Task: estimate the PBEsol result for intermetallic Rh8Al5Ga3 [P1].
Answer: ΔH_f -0.82 eV atom⁻¹